[hybrid DFT (HSE06)] C20H24Cl2N8Ru in I4: calculated band gap = 2.82 eV